Simulation summary

When CH2NH2 adsorbed on Al/Cu-terminated θ-CuAl2 (101) slab is calculated with rev-vdW-DF2, the shortest C–Al bond length between adsorbate and surface is 2.04 Å, the shortest N–Al bond length between adsorbate and surface is 2.09 Å, the adsorbate C–H bond length is 1.10 Å, the adsorbate C–N bond length is 1.50 Å and the adsorbate N–H bond length is 1.03 Å.
We ran HSE on In_i in quartz-type GeO2 (in the lowest-energy configuration along its migration path) (remark: a rival form or path lies close; not checked against measurements) and found that its relaxation volume for q = +3, E_F at the VBM is 0.2 Å³ and its relaxation volume in charge state +3 with the Fermi level at the conduction band minimum is 27.2 Å³.
When gaseous Mo(CO)4(py) (name: tetracarbonyl(pyridine)molybdenum) is calculated with G0W0@ωB97X-D3(BJ)//ωB97X-D3(BJ) (remark: not checked against measurements), the binding energy of occupied level 19, counted from the highest, with levels of like energy grouped is 18.1 eV, the binding energy of occupied level 20, counted from the highest, with levels of like energy grouped is 18.4 eV, the binding energy of occupied level 21, counted from the highest, with levels of like energy grouped is 18.8 eV, the binding energy of occupied level 22, counted from the highest, with levels of like energy grouped is 21.6 eV, the binding energy of occupied level 23, counted from the highest, with levels of like energy grouped is 25.3 eV and the binding energy of occupied level 24, counted from the highest, with levels of like energy grouped is 26.3 eV.
When Ir_Al in ordered AlSb0.5As0.5 (space group P-4m2) (atomically ordered alloy) is calculated with r2SCAN+rVV10 (remark: the spin is unsure), the number of unpaired electrons (q = +2) is 0.0, the number of unpaired electrons (q = +1) is 1, the number of unpaired electrons (q = 0) is 0.0, the number of unpaired electrons (q = -1) is 1, the Ir local moment for q = +1 (PAW sphere) is 0.33 Bohr magnetons and the Ir local moment for q = -1 (PAW sphere) is 0.42 Bohr magnetons.
We ran optB86b-vdW on a bilayer of H-MoSTe (S-Mo-Te from the bottom) in AbA CaC stacking (sites lettered from the bottom, anions in capitals) (remark: not checked against measurements; rough, as the gap is nearly or fully closed) and found that its valence band edge referenced to the upper vacuum level is -3.483 eV and its conduction band edge with respect to the vacuum level above the slab is -3.480 eV.
We ran r2SCAN ΔSCF on an In atom (with a share of the trapped electrons; neighbours O at 2.12, 2.17, 2.19 and 2.29 Å; nearest metal In at 2.88 Å; 2.2 Å from the defect) at an O vacancy holding one H (charge -1; as H on metal; the missing O was bonded to 2 In and 1 Zn; nearest metals Zn at 1.9 Å, In at 2.1 Å, In at 2.2 Å, Zn at 2.6 Å and Zn at 2.9 Å) in amorphous In-Zn oxide (In:Zn = 1:3) (remark: not checked against measurements; a learned potential made the glass; it may ionize in a larger cell; metals trap two of the electrons, and in HSE06 such forms are almost never as stable as charge +1; without the cell's charged background, about 0.2 eV higher per unit of positive charge) and found that its ΔBE(In 3d) relative to the In mean in the defect-free film is -0.60 eV.
We ran HSE06 ΔSCF on r2SCAN+rVV10 geometries on a Ga atom (in C2H6Ga; bonded to 2 C, and to 2 O of the surface) of the adsorbed product of the step GaMe3 → GaMe2* + Me* on bare wurtzite ZnO(10-10) (coverage 0.75 per nm²) (remark: its lab check passed, but had no case like this; its calibration, in a metal, may not carry over; the product may have lower forms) and found that its E_B(Ga 2p3/2) (adsorbate-free surface E_vac = 0, calibrated to one experimental line) is 1122.33 eV.
When the (V_O–Ge_Zr) defect complex in monoclinic ZrO2 (charge -1, spin 1/2, on the O site with 3 Zr at a mean 2.09 Å, about C1 symmetry, nucleus: O with 3 Zr at 2.06 to 2.16 Å, 2.76 Å from the atom with the most spin) is calculated with DD-PBE0 on HSE06 geometries, the a_iso(¹⁷O) is -11.4 MHz, the ¹⁷O dipolar hyperfine coupling T (A∥ = a_iso + 2T) is -1.37 MHz, the ¹⁷O NQCC is -0.94 MHz and the net spin within the atom's Voronoi cell is 0.017 electrons.
When the reaction B-N + CH3OH → B-OCH3 + H-N of one molecule with one B-N bond in amorphous SiBCN containing 8 atomic percent hydrogen (modeled as Si28B24N54C8H10) (for one 1.51 Å bond taken as typical, between an attacked B with 2 N and 1 C nearest neighbours and a leaving N with 1 B and 2 Si at 124° and 140° to the bond) is calculated with PBE0-D3(BJ) on r2SCAN+rVV10 geometries (remark: barely checked against measurements; the glass is a bond-switching model; this glass's gap and easiest reactions may be those of defects; probably about 0.2 eV too low, to judge by coupled cluster on molecules; the attacked bond doesn't fully break), the ΔE‡ (relative to the separated gas molecule and glass) is 2.01 eV and the energy barrier relative to the most stable pre-reaction complex at the bond is 2.65 eV.
We ran transition-state theory on rev-vdW-DF2//r2SCAN+rVV10 on the ligand transfer F* + BBr3 → Br* + BFBr2, which hands Br to a top Al atom (originally bonded to 6 F) on (01-12) surface of α-AlF3 at its hexacoordinate site (lateral cell area of 1.92 nm²) (remark: r2SCAN+rVV10 missed its lab check on barriers; the products lie above the transition state) and found that its lg(r/s⁻¹) per free surface site at 150 °C, starting from the gas at a pressure of 1 Torr is 2.8, its lg(r/s⁻¹) per free surface site at 250 °C, starting from the gas at a pressure of 1 Torr is 2.3, its lg(r/s⁻¹) per free surface site at 350 °C, starting from the gas at a pressure of 1 Torr is 2.1, its base-10 logarithm of the forward rate constant in s⁻¹ at 150 °C, with the adsorbed state as the initial state is 6.4, its base-10 logarithm of the forward rate constant in s⁻¹ at 250 °C, with the adsorbed state as the initial state is 7.7 and its base-10 logarithm of the forward rate constant in s⁻¹ at 350 °C, with the adsorbed state as the initial state is 8.6.
When the (Mg_Si–Mg_Si) defect complex in 4H-SiC (hk configuration on the Si sublattice, M = 5 μB (q = +1) and 4 μB (q = 0), metastable geometry in the 0 charge state) is calculated with HISS (remark: the spin is unsure; from an extrapolated curve; such barriers missed their lab check, and real ones can be far lower), the E_b,p (classical, CC diagram, q = 0 before capture) is 0.01 eV.
When an O atom (bonded to 2 In, 1 Ga and 1 Zn; 2.83 Å from the defect) at interstitial H (charge -1; as H on metal; nearest metals Zn at 1.7 Å, In at 1.8 Å, Ga at 2.8 Å, In at 3.3 Å and In at 3.4 Å) in a-In–Ga–Zn–O with cation ratio In:Ga:Zn = 4:1:1 is calculated with r²SCAN (remark: not checked against measurements; a learned potential made the glass; usually not the lowest form at this charge; without the cell's charged background, about 0.2 eV higher per unit of positive charge; with the core hole its sign may differ), the ΔE_B(O 1s, initial state) with respect to the pristine-film O average is 0.30 eV and the initial-state O 1s core-level binding energy shift relative to the same atom in the defect-free structure is -0.02 eV.
When the reaction OH* + EtOH → OEt* + H2O (surface group's replacement) on OH-terminated anatase TiO2(001) with 4.7 terminal OH groups per nm² (1.28 nm² slab cell) is calculated with transition-state theory on ωB97M-V//r2SCAN+rVV10 (remark: not checked against measurements; the products lie above the transition state), the log rate (base 10, s⁻¹ per free site) with the gas at 1 Torr as the initial state, at 200 °C is 4.4, the log rate (base 10, s⁻¹ per free site) with the gas at 1 Torr as the initial state, at 300 °C is 3.8, the log rate (base 10, s⁻¹ per free site) with the gas at 1 Torr as the initial state, at 400 °C is 3.4, the base-10 logarithm of the rate constant (s⁻¹) at 100 °C, with the adsorbed state as the initial state is 8.6, the base-10 logarithm of the rate constant (s⁻¹) at 200 °C, with the adsorbed state as the initial state is 9.5 and the base-10 logarithm of the rate constant (s⁻¹) at 300 °C, with the adsorbed state as the initial state is 10.1.
We ran r2SCAN+rVV10//rev-vdW-DF2 on MoBr4 adsorbed on Mo(110) precovered with 7.1 CH3 per nm² (1.12 nm² cell) (remark: the same calculation in rev-vdW-DF2 missed its lab check on clean surfaces; an adsorbed state may be short-lived; it may split as it lands) and found that its change in E_ads with respect to the pristine surface (positive = less strongly bound) is 4.87 eV.
We ran LAK on r2SCAN geometries on a Ga atom (neighbours O at 1.92, 1.98, 2.00, 2.01 and 2.06 Å; H at 1.64 Å; nearest metal Ga at 2.74 Å; 1.64 Å from the defect) at interstitial H (charge -1; as H on metal; nearest metals Ga at 1.6 Å, Ga at 1.7 Å, Ga at 2.8 Å, Ga at 3.0 Å and Ga at 3.1 Å) in amorphous Ga-Zn oxide (Ga:Zn = 5:1) (remark: such values missed their lab check; a learned potential made the glass; usually not the lowest form at this charge) and found that its gallium-71 quadrupolar coupling C_Q is -16.2 MHz and its EFG asymmetry parameter η is 0.46.
When a Ga atom (bonded to 4 O; 3.50 Å from the defect) at interstitial H (charge -1; as a hydroxyl; nearest metals Ga at 2.4 Å, Ga at 2.4 Å, Ga at 2.9 Å, Ga at 3.3 Å and Ga at 3.4 Å) in amorphous Ga2O3 is calculated with LAK on r2SCAN geometries (remark: such values missed their lab check; a learned potential made the glass; metals trap two of the electrons; includes a lasting rearrangement of the glass), the gallium-71 quadrupolar coupling C_Q is -14.0 MHz.
We ran ωB97X-D3(BJ) on the bimolecular gas-phase exchange SiCl(CH2CH3)2(CH3) + Zn(C2H5)2 → SiCl(CH2CH3)3 + Zn(C2H5)(CH3) and found that its singlet TS entropy relative to isolated reactants (T = 298 K, p = 1 bar) is -225.6 J/(mol K) and its zero-point energy correction to the activation enthalpy from separated reactants (singlet pathway) is 7.2 kJ/mol.
When gaseous MoCpH (name: (cyclopentadienyl)hydridomolybdenum) is calculated with binary-encounter-Bethe (BEB) theory on G0W0 levels//ωB97X-D3(BJ) (remark: not checked against measurements; a ground state's spin is unsure), the electron-impact ionization rate constant (Maxwellian EEDF, T_e = 2 eV) is 1.9e-15 m³/s, the electron-impact ionization rate constant (Maxwellian EEDF, T_e = 3 eV) is 9.5e-15 m³/s, the electron-impact ionization rate constant (Maxwellian EEDF, T_e = 5 eV) is 4.3e-14 m³/s and the electron-impact ionization rate constant (Maxwellian EEDF, T_e = 10 eV) is 1.7e-13 m³/s.
When an ordered monolayer of the amine C10H6F17N (R-NH2 → RNH2*, R = 1H,1H,2H,2H-perfluorodecyl) on uncoated TiN(100) substrate (2.8 molecules per square nanometre, with 1 in the computational cell) is calculated with rev-vdW-DF2 (remark: this kind of calculation missed its lab check), the adlayer thickness from the outermost atom of the uncoated surface to that of the adsorbates, disregarding hydrogen is 12.4 Å.
When Si–Si bond scission in SiH3-SiH3 (Si cluster model) by aqueous OH⁻ (no further explicit waters, etchant at 1 mol/L, associative path) is calculated with PBE0-D3(BJ)/SMD//B3LYP-D4 (remark: this method missed its lab check; with so few waters the separated reactants lie too high, so the etchant seems too reactive), the free energy of the pre-reaction complex with respect to the isolated reactants at 25 °C is 14.9 kJ/mol, the free energy of intermediate 1 (adduct) at 25 °C with respect to the separated reactants is -19.4 kJ/mol, the second-intermediate free energy referenced to the free reactants (bond broken, entering group bonded to the centre, 25 °C) is -30.6 kJ/mol, the TS3 free energy referenced to the free reactants (H transfer, 25 °C) is -25.3 kJ/mol and the Gibbs free energy change from the separated reactants to the product complex at 25 °C is -82.9 kJ/mol.
We ran r²SCAN on an extra C atom in amorphous Ta4N5 (in one cell, at the most stable site, with nearby atoms Ta 2.11, Ta 2.19, Ta 2.19, Ta 2.27, Ta 2.27 Å away) (remark: a most stable site has a host atom moved to another place, and a lower one may have been missed; a learned potential made the glass) and found that its lowest of the three local vibrational mode (LVM) frequencies of C in the frozen host is 438 cm⁻¹, its second-highest of the three vibrational frequencies of C in the frozen host is 580 cm⁻¹ and its highest of the three local vibrational mode (LVM) frequencies of C in the frozen host is 677 cm⁻¹.
We ran optB86b-vdW on r2SCAN geometries on vacancy-mediated gold diffusion in TiSi (space group Pnma) (substituting for Ti, with an Ti vacancy partner, cell setting b < c < a) (remark: the same calculation in r2SCAN missed its lab check) and found that its extrinsic diffusion activation energy (fixed vacancy concentration) is 2.71 eV.
When H2O, assisted by H3PO4, cleaving the Si-Si bond of SiH2-Si in water on an edge of a ten-atom silicon cluster capped with H modelling a (100) surface (3 additional explicit water molecules, 1 M etchant, direct pathway without adduct formation) is calculated with ωB97M-V/SMD//B3LYP-D4 (remark: this method missed its lab check; the change with temperature is unreliable), the Gibbs free energy barrier at 80 °C (largest rise from the reactants or any preceding minimum) is 139.6 kJ/mol, the log10 of the pseudo-first-order Eyring rate constant per bond in s⁻¹ at 80 °C and 1 mol/L etchant is -7.8, the Gibbs free energy barrier at 160 °C (largest rise from the reactants or any preceding minimum) is 156.3 kJ/mol and the log10 of the pseudo-first-order Eyring rate constant per bond in s⁻¹ at 160 °C and 1 mol/L etchant is -5.9.
When the (Cl_i–Se_Si) defect complex in diamond cubic Si (space group Fd-3m) (minimum-energy configuration at every charge state) is calculated with r²SCAN, the lowest principal value of the elastic dipole tensor for q = +1, E_F = E_VBM (positive = expansive) is 4.3 eV, the median eigenvalue of P_ij for q = +1 and E_F = E_v (positive = lattice expansion) is 6.1 eV and the largest elastic dipole eigenvalue at charge +1, Fermi energy at the valence-band maximum (positive if the lattice expands) is 33.2 eV.
We ran harmonic transition-state theory on optB88-vdW//rev-vdW-DF2 on the reaction Al(N(CH3)2)2(Cp)* → Al(N(CH3)2)2* + (Cp)* on Al-terminated Ni2Al3(10-11) (remark: the same calculation in rev-vdW-DF2 missed its lab check on barriers; an adsorbate's ring lies on the surface, and has nearly left its metal) and found that its log10 of the forward rate constant in s⁻¹ at 200 °C is 6.7, its log10 of the forward rate constant in s⁻¹ at 300 °C is 7.8 and its log10 of the forward rate constant in s⁻¹ at 400 °C is 8.7.
We ran r2SCAN+rVV10 on an Ir adatom on Au(111) (remark: functionals disagree on its spin) and found that its adatom–surface-atom exchange energy is -1.665 eV.
When an O atom (bonded to 3 Ga at 1.88 to 1.91 Å) (the higher in coupling of 2 such) in In-Ga-O in the amorphous phase (In:Ga at. ratio 1:5) (defect-free quenched configuration #5) is calculated with r2SCAN with semicore states (remark: such values missed their lab check; a learned potential made the glass), the electric quadrupole coupling constant C_Q of the O-17 nucleus is 6.56 MHz.
We ran HSE on Pb_Mg in ordered Mg0.5Zn0.5O (space group Pmc21) (atomically ordered alloy) and found that its zero-phonon transition energy for hole capture by the q = 0 defect is 2.00 eV, its Franck–Condon shift for hole capture at charge 0 is 1.05 eV, its mean phonon energy of the q → q + 1 hole-capture transition with q = 0 is 47 meV, its lower limit of the Huang-Rhys parameter for hole capture at q = 0 is 22.6, its classical hole capture barrier (q = 0) is 0.21 eV and its luminescence band maximum for radiative capture of a hole by the defect with charge 0 is 0.95 eV.
When an In atom (bonded to 5 O; 3.16 Å from the defect) at an O vacancy (charge +2; the missing O was bonded to 3 In; nearest metals In at 1.8 Å, In at 2.4 Å, In at 2.5 Å, In at 3.2 Å and In at 3.3 Å) in a-In–Ga–Zn–O with cation ratio In:Ga:Zn = 10:1:1 is calculated with r²SCAN (remark: such values missed their lab check, which had only other elements; a learned potential made the glass), the ¹¹⁵In NMR quadrupolar coupling parameter C_Q is 290 MHz and the EFG asymmetry parameter η is 0.67.
We ran LDA on r2SCAN+rVV10 geometries on a polar Pca2_1 ZrO2(001) slab between the (110) faces of two molybdenum electrodes shorted together (8 cation planes thick, bcc Mo strained to fit the film, abrupt single-domain model, polarization counted from cubic fluorite, with 1/2 H added for each outermost cation at its top interface, polarized toward the top interface) (remark: not checked against measurements; includes any change in the interface's reconstruction) and found that its uncorrected E_add(H) relative to the stoichiometric interface and H2 at 0 K is -0.87 eV per H added.
When the cleavage of the Si-N bond in Si(NH2)(OH)2-NHSiH3 (Si3N4 cluster model) by aqueous HF in the presence of HCl (3 more waters included explicitly, 1 mol dm⁻³ etchant with its components already associated, proceeds associatively) is calculated with r2SCAN-D4/SMD//B3LYP-D4 (remark: this method missed its lab check; no saddle was found, so a constrained structure stands in for it), the Gibbs free energy of TS3 (Si-N bond cleavage) relative to the separated reactants at 25 °C is -62.4 kJ/mol.
When Sr,W-codoped polar orthorhombic HfO2 (Pca2₁) with 6.25% Sr and 6.25% W on the cation sites (σ = 0, one Hf28Sr2W2O64 SQS supercell, coherent polarization reversal with polar/spacer layer exchange) is calculated with r²SCAN (remark: not checked against measurements; another path to the same state is lower), the polarization switching barrier is 30.1 meV per formula unit.